First-principles data

Compound	Case	Functional	Remark	C_Q (e²qQ/h) of ¹¹⁵In [MHz]	Quadrupole asymmetry parameter η
amorphous InGaZnO<sub>4</sub> cooled from the melt at 270 K/ps	In atom (bonded to 5 O at 2.06 to 2.35 Å), quenched structure 4, no defects	DFT-r2SCAN	such values missed their lab check, which had only other elements; a learned potential made the glass	243	0.51